DFT results

formula, case, theory, min. Pt-Pt bond distance [Å], largest bond length d(Pt–Pt) [Å], interatomic distance of the Pt-N bond (substrate to adsorbate) [Å]
adsorbate-free Pt(111), "surface Pt atom (bonded to 9 Pt, and to N of the adsorbate; 0.2 Å above the adsorbate-free surface's top heavy atom; one of 2 alike) beside intact adsorbed Hf(NMe2)4, adsorbed at an areal density of 0.94/nm²", r2SCAN+rVV10, 2.79, 2.91, 2.09